Mo₂LiO₄ in Imma | r2SCAN+DMFT at 600 K, paramagnetic | maximum instantaneous local moment along a single axis (DMFT) 2.14 Bohr magnetons | maximum persistent local moment μ_loc (one Cartesian component, paramagnetic DMFT) 1.58 Bohr magnetons | Eg (DMFT, paramagnetic) 0.0 eV
TaRuO₄ in I4₁md | PBEsol+DMFT at 600 K, paramagnetic | maximum instantaneous local moment along a single axis (DMFT) 1.44 Bohr magnetons | maximum persistent local moment μ_loc (one Cartesian component, paramagnetic DMFT) 0.82 Bohr magnetons | paramagnetic DMFT band gap 0.3 eV